Simulation summary

compound, symmetry, system, method, magnetic moment [Bohr magnetons per atom]
TaIrCo4, F-43m, -, MVS, 1.24
Mn3Pb, P63/mmc, at 2 GPa, PBEsol+SOC, 2.63
RuFe2AlC, P4/mmm, -, HSE06, 0.90
double perovskite Ba2LuRuO6, -, -, HSE06, 0.30